Relaxed structures from a DFT study of an O vacancy near the interface of amorphous HfO2 on amorphous SiO2 (model 2)

They can include metastable forms and reference structures, such as a clean host or a free molecule. Learned potentials proposed many of the starting structures, and made any amorphous part.

A reaction's end (H2Hf40O149Si35), relaxed in HSE06:
226
Lattice="11 0 0 0 11 0 0 0 24.807" pbc="T T T"
O 3.17 1.675 0.05
Hf 7.757 1.766 0.312
O 7.274 8.024 0.496
O 4.991 9.369 0.458
O 2.461 9.875 0.463
Hf 1.451 0.725 0.678
O 0.807 7.62 0.758
O 8.764 3.328 1.046
Hf 6.689 4.499 1.123
O 5.365 6.153 1.187
Hf 8.651 9.264 1.278
O 4.588 3.832 1.482
Hf 10.588 4.178 1.484
O 0.339 2.205 1.629
O 8.269 0.212 1.701
Hf 4.553 1.853 1.684
Hf 3.411 5.53 1.661
Hf 5.445 8.026 1.859
O 6.576 2.267 2.009
O 3.408 7.749 1.992
O 1.597 4.495 2.18
Hf 1.603 8.711 2.168
O 0.674 10.645 2.213
O 9.922 8.494 2.487
O 2.77 1.228 2.602
O 7.465 5.276 2.682
O 6.873 9.219 2.84
O 5.166 0.305 2.949
O 10.337 5.5 2.987
Hf 7.121 0.374 3.352
Hf 0.698 1.36 3.53
O 3.254 5.676 3.692
O 1.198 7.372 3.778
O 5.468 7.173 3.918
Hf 10.097 7.274 4.009
Hf 1.292 5.118 4.067
O 2.294 9.705 4.157
O 0.029 3.187 4.338
Hf 3.679 0.242 4.401
Hf 7.202 5.551 4.564
O 7.607 1.795 4.68
O 10.203 0.756 4.75
O 8.257 7.308 4.819
O 4.513 2.06 4.879
O 7.866 10.162 4.934
O 5.56 4.445 4.992
Hf 6.462 8.608 5.037
O 1.97 1.301 5.052
O 10.612 8.848 5.285
O 4.91 9.892 5.258
O 8.136 4.085 5.41
Hf 4.27 5.935 5.43
O 10.993 5.96 5.496
Hf 9.454 2.6 5.639
O 2.467 4.407 5.621
Hf 1.586 8.714 5.724
Hf 6.191 2.673 5.926
Hf 9.467 10.391 6.127
O 6.27 6.69 6.161
O 2.997 7.344 6.168
Hf 2.937 2.602 6.284
H 3.675 0.569 6.454
H 2.786 9.794 6.871
O 6.1 0.89 7.004
O 8.95 1.113 7.094
O 6.327 8.971 7.065
O 4.58 3.115 7.244
O 9.989 3.812 7.231
Hf 0.038 5.562 7.405
O 0.38 10.138 7.426
Hf 4.775 10.291 7.497
O 4.377 5.67 7.638
O 8.894 8.999 7.559
O 0.973 7.521 7.729
O 1.768 2.106 7.828
O 7.154 3.269 7.763
Hf 7.449 7.402 7.771
O 9.383 6.533 8.037
O 1.817 5.027 8.196
Hf 2.968 6.86 8.304
Hf 7.275 1.243 8.691
Hf 10.483 8.557 8.694
Hf 5.333 4.162 8.808
O 7.008 5.56 8.803
O 3.956 8.585 8.796
Hf 1.432 0.18 8.856
Hf 8.699 4.282 8.934
O 3.426 0.393 8.978
O 5.916 10.715 9.192
Hf 1.501 3.443 9.462
O 10.697 4.637 9.482
O 7.1 8.099 9.533
O 5.834 2.344 9.667
O 8.772 2.423 9.686
O 0.453 1.662 9.85
O 3.496 3.49 9.933
O 10.418 10.177 10.012
O 1.717 9.481 10.096
O 8.059 0.062 10.317
O 2.918 6.689 10.362
O 10.663 7.497 10.407
O 5.195 5.3 10.517
Hf 4.408 1.23 10.639
O 8.644 5.386 10.769
Hf 3.497 8.626 10.846
Hf 6.515 9.615 10.81
Hf 9.781 1.005 10.861
Hf 6.822 6.468 10.949
O 1.458 4.482 11.245
O 5.332 7.943 11.31
O 4.54 10.285 11.258
Hf 10.601 5.416 11.405
Hf 3.465 4.971 11.601
O 2.725 1.588 11.707
Hf 0.279 9.012 11.695
O 7.904 8.087 11.815
O 5.955 1.214 12.007
O 9.932 3.411 11.968
O 0.39 0.388 12.197
O 8.608 1.358 12.702
O 0.319 7.052 12.706
O 2.132 8.97 12.669
O 4.735 3.979 12.824
O 6.567 5.893 12.827
Si 1.667 1.174 12.856
O 9.785 9.448 12.94
O 7.213 10.149 12.875
Si 7.062 0.786 13.019
Si 8.915 2.959 13.118
O 7.428 3.509 13.143
Si 8.305 8.893 13.127
O 2.735 6.002 13.202
Si 6.131 4.489 13.443
O 1.202 2.452 13.746
O 0.326 4.925 13.734
Si 1.286 6.275 13.795
O 2.404 0.214 13.941
Si 2.319 9.637 14.168
O 9.721 3.032 14.523
Si 0.281 3.497 14.531
O 8.002 8.179 14.519
O 6.791 1.105 14.555
O 3.667 9.006 14.757
O 6.075 4.527 15.063
O 1.087 9.352 15.2
O 1.3 6.837 15.32
O 8.345 5.801 15.68
O 5.916 9.902 15.736
Si 6.056 0.493 15.841
Si 8.504 7.418 15.851
O 4.569 1.11 16.018
O 0.79 3.846 16.015
Si 4.617 8.987 16.044
O 10.018 7.863 16.072
Si 0.603 8.086 16.107
Si 7.159 4.807 16.213
O 5.12 7.495 16.336
O 7.718 3.423 16.823
O 6.936 0.92 17.121
O 2.651 2.461 17.094
O 7.596 7.837 17.128
O 3.837 9.523 17.346
Si 4.093 1.851 17.384
Si 1.375 3.366 17.433
O 6.415 5.528 17.453
Si 6.183 7.107 17.497
Si 6.861 2.416 17.748
O 0.956 8.266 17.682
O 5.292 2.867 17.78
O 0.158 2.607 18.201
O 1.912 4.517 18.459
O 3.954 0.813 18.612
Si 3.625 10.253 18.77
O 5.605 7.514 18.911
Si 0.857 9.049 19.116
O 7.46 2.337 19.216
O 2.111 10.04 19.22
O 10.573 10.031 19.25
O 9.616 4.329 19.555
Si 10.597 3.027 19.665
O 4.579 9.669 19.921
Si 2.071 4.391 20.082
O 8.194 10.902 20.13
Si 5.243 8.257 20.277
Si 8.172 1.489 20.372
O 9.752 1.874 20.386
O 0.84 8.073 20.407
O 3.514 3.833 20.54
O 7.869 6.215 20.525
O 9.07 8.465 20.521
Si 9.503 10 20.463
O 0.9 3.37 20.569
Si 9.082 5.182 20.827
O 1.86 5.802 20.788
O 6.577 8.515 21.12
O 4.294 7.304 21.156
O 10.312 6.063 21.328
Si 7.927 7.66 21.273
Si 0.737 6.788 21.383
O 5.963 4.095 21.61
O 7.387 1.888 21.72
Si 4.385 3.934 21.9
O 10.082 10.405 21.911
O 8.566 4.189 21.992
Si 7.214 3.381 22.346
O 4.233 2.472 22.643
O 3.946 5.273 22.721
Si 4.329 6.873 22.718
O 8.251 7.511 22.852
O 0.977 7.064 22.95
O 3.921 10.749 23.238
O 5.805 6.953 23.334
O 3.512 8.077 23.477
Si 10.018 10.831 23.465
Si 4.276 1.263 23.702
O 8.868 0.921 23.772
O 0.435 0.486 23.867
O 6.924 3.231 23.931
Si 7.257 6.994 24.016
Si 3.728 9.471 24.29
Si 1.03 6.452 24.466
O 9.665 9.601 24.47
O 7.676 5.596 24.617
O 5.563 1.206 24.718
O 10.945 5.259 24.719
O 2.487 5.83 24.778

A reaction's end (Hf40O149Si35), relaxed in HSE06:
224
Lattice="11 0 0 0 11 0 0 0 24.807" pbc="T T T"
O 3.135 1.659 0.022
Hf 7.729 1.764 0.304
O 4.968 9.374 0.441
O 2.441 9.882 0.446
O 7.243 8.024 0.484
Hf 1.416 0.715 0.671
O 0.758 7.666 0.683
O 8.724 3.327 1.04
Hf 6.652 4.495 1.109
O 5.334 6.149 1.169
Hf 8.618 9.265 1.274
O 4.554 3.823 1.452
Hf 10.548 4.185 1.47
Hf 4.523 1.842 1.64
O 0.299 2.196 1.623
Hf 3.378 5.529 1.634
O 8.233 0.215 1.7
Hf 5.411 8.024 1.836
O 6.536 2.254 1.999
O 3.384 7.739 1.953
O 1.565 4.48 2.149
Hf 1.564 8.683 2.141
O 0.667 10.641 2.222
O 9.89 8.508 2.483
O 2.747 1.235 2.592
O 7.39 5.248 2.697
O 6.838 9.219 2.83
O 5.122 0.308 2.924
O 10.259 5.477 2.979
Hf 7.076 0.374 3.346
Hf 0.677 1.373 3.524
O 1.154 7.24 3.562
O 3.258 5.652 3.672
O 5.419 7.205 3.917
Hf 1.261 5.149 4.014
Hf 10.122 7.295 4.01
O 2.294 9.637 4.163
Hf 3.616 0.185 4.35
O 0 3.179 4.333
Hf 7.196 5.524 4.582
O 7.558 1.775 4.69
O 10.216 0.746 4.777
O 8.254 7.296 4.806
O 7.909 10.142 4.893
O 1.975 1.332 5.044
O 4.468 1.921 5.041
O 5.514 4.445 5.015
Hf 6.486 8.602 5.003
O 10.721 8.885 5.248
O 4.992 9.983 5.269
O 8.115 4.055 5.433
Hf 4.256 6.012 5.41
O 10.977 5.969 5.469
Hf 9.454 2.573 5.647
O 2.416 4.508 5.641
Hf 1.653 8.949 5.934
Hf 6.183 2.68 5.959
O 6.269 6.687 6.144
Hf 9.472 10.344 6.109
Hf 2.92 2.707 6.227
O 3.057 7.505 6.197
O 6.061 0.923 7.044
O 6.438 8.961 7.026
O 8.927 1.054 7.091
O 10.067 3.748 7.205
O 4.549 3.147 7.257
Hf 0.073 5.531 7.363
O 0.451 10.137 7.422
Hf 4.9 10.258 7.498
O 4.375 5.697 7.622
O 9.037 8.9 7.562
O 0.987 7.515 7.723
O 1.842 2.178 7.801
O 7.153 3.275 7.764
Hf 7.51 7.364 7.752
O 9.329 6.318 7.97
O 1.841 5.034 8.238
Hf 2.968 6.862 8.309
Hf 1.711 0.243 8.66
Hf 7.313 1.257 8.713
O 3.934 8.663 8.718
Hf 5.325 4.163 8.815
O 6.984 5.557 8.809
Hf 10.606 8.649 8.789
Hf 8.714 4.32 8.899
O 3.634 0.482 9.02
O 6.102 10.597 9.107
Hf 1.499 3.433 9.496
O 10.714 4.618 9.486
O 7.193 8.078 9.519
O 8.847 2.432 9.63
O 5.872 2.359 9.707
O 0.548 1.572 9.789
O 3.509 3.48 9.978
O 1.65 9.522 9.975
O 10.256 10.078 10.191
O 8.042 0.17 10.396
O 2.933 6.781 10.365
O 10.716 7.456 10.416
O 5.171 5.338 10.494
Hf 9.834 1.037 10.849
Hf 4.43 1.364 10.776
O 8.648 5.393 10.759
Hf 3.499 8.741 10.776
Hf 6.58 9.614 10.787
Hf 6.817 6.479 10.925
O 1.478 4.527 11.244
O 5.32 7.986 11.213
O 4.615 10.36 11.211
Hf 10.61 5.446 11.383
Hf 3.465 5.036 11.606
O 2.701 1.637 11.772
O 7.898 8.092 11.834
Hf 0.242 9.027 11.754
O 9.964 3.387 11.943
O 5.933 1.302 12.143
O 0.384 0.387 12.232
O 2.157 9.035 12.611
O 8.627 1.373 12.714
O 0.33 7.067 12.733
O 4.732 3.98 12.784
O 6.519 5.92 12.806
Si 1.647 1.183 12.905
O 7.22 10.163 12.878
O 9.783 9.392 13.046
Si 7.094 0.797 13.059
Si 8.922 2.978 13.091
O 7.445 3.556 13.085
O 2.743 6.021 13.229
Si 8.28 8.886 13.163
Si 6.127 4.496 13.409
O 0.333 4.923 13.727
O 1.164 2.437 13.809
Si 1.286 6.272 13.813
O 2.408 0.223 13.973
Si 2.335 9.638 14.145
O 9.684 3.083 14.518
O 7.924 8.163 14.539
O 6.88 1.084 14.614
Si 0.25 3.515 14.551
O 3.682 8.998 14.722
O 6.075 4.506 15.03
O 1.091 9.32 15.151
O 1.286 6.813 15.345
O 8.331 5.789 15.68
O 5.907 9.905 15.755
Si 6.071 0.493 15.864
Si 8.477 7.406 15.854
O 4.585 1.132 15.993
O 0.744 3.867 16.037
O 9.994 7.869 16.03
Si 4.608 8.983 16.03
Si 0.58 8.083 16.086
Si 7.141 4.79 16.197
O 5.112 7.492 16.322
O 7.69 3.408 16.821
O 2.631 2.458 17.058
O 7.585 7.812 17.147
O 6.906 0.912 17.177
O 3.793 9.512 17.314
Si 4.076 1.854 17.358
Si 1.357 3.357 17.431
O 6.381 5.51 17.427
Si 6.161 7.089 17.49
O 0.912 8.288 17.66
Si 6.831 2.423 17.768
O 5.262 2.874 17.786
O 0.151 2.587 18.209
O 1.901 4.504 18.452
O 3.932 0.803 18.575
Si 3.592 10.247 18.738
O 5.566 7.485 18.9
Si 0.819 9.066 19.097
O 7.433 2.368 19.236
O 10.536 10.046 19.24
O 2.076 10.054 19.192
O 9.595 4.32 19.541
Si 10.579 3.021 19.665
O 4.542 9.653 19.888
Si 2.05 4.391 20.074
O 8.158 10.914 20.124
Si 5.206 8.244 20.259
Si 8.146 1.499 20.378
O 9.729 1.874 20.39
O 0.809 8.082 20.38
O 3.494 3.836 20.532
O 7.842 6.213 20.503
O 9.033 8.47 20.502
Si 9.465 10.006 20.452
O 0.878 3.376 20.571
Si 9.055 5.18 20.807
O 1.837 5.811 20.756
O 4.26 7.299 21.148
O 6.542 8.508 21.099
O 10.284 6.069 21.295
Si 7.894 7.657 21.254
Si 0.71 6.793 21.351
O 5.938 4.1 21.607
O 7.362 1.892 21.729
Si 4.36 3.935 21.892
O 10.044 10.403 21.902
O 8.539 4.195 21.982
Si 7.189 3.388 22.344
O 4.205 2.468 22.622
O 3.915 5.269 22.717
Si 4.301 6.869 22.71
O 8.22 7.507 22.834
O 0.951 7.061 22.914
O 3.898 10.739 23.21
O 5.779 6.946 23.323
O 3.486 8.072 23.469
Si 9.985 10.83 23.456
Si 4.244 1.253 23.673
O 8.845 0.93 23.765
O 0.405 0.476 23.857
O 6.894 3.238 23.929
Si 7.231 6.993 24.005
Si 3.701 9.47 24.274
Si 0.986 6.465 24.436
O 9.62 9.606 24.46
O 7.653 5.601 24.617
O 5.535 1.202 24.688
O 10.899 5.276 24.707
O 2.439 5.839 24.763
